First-principles data

formula, symmetry, system, functional, work function Φ [eV]
SrAu2Sn2, P21/m, "(100) surface, 9.5 Å film", rev-vdW-DF2, 4.09
Al4NiLa2Ge2(101) surface, I4/mmm, thickness t = 8.3 Å, r²SCAN, 3.44
Mo8WNb3(001) surface, Immm, thickness t = 14.2 Å, HSE06, 4.09
BiZrSc, -, "(001) slab, thickness: approx. 8 Å, indexing: ordered cell, substitution: Lu for outermost Sc", mTASK, 1.35
AgIrLa2(11-20) surface, R-3m, thickness t = 12.6 Å, HSE06, 3.04
Ag8Ni(110) surface, I4/mmm, thickness t = 18.0 Å, r²SCAN, 4.26
NiPdLaGe2(100) surface, P4/nmm, thickness t = 4.2 Å, PBEsol, 3.99
IrMnTaTi, -, "(110) slab, roughly 9 angstroms thick", LDA, 4.83